DFT results

| crystal | case | method | remark | lowest activation energy for migration along the boundary minus that in the bulk [eV] | migration barrier in the easiest direction minus the bulk's, plus the segregation energy [eV] |
|---|---|---|---|---|---|
| diffusion of the interstitial F along the coincidence interface of Si-terminated CoSi2(111) with β-Si3N4(0001) | 4:1 surface unit cells, twist angle 0°, in-plane strain in Si3N4 of -1.2% and -1.2% | r2SCAN meta-GGA | this method missed its lab check; an idealized interface; some host atoms leave their sites in the lowest form; depends on the coverage, as the cell is narrow | -0.09 | -1.91 |